DFT results

## Ba2SrTi3O9 (space group Cmmm)
DFT (r2SCAN) results
longest center-to-vertex distance in the Ba coordination polyhedron: 2.857 Å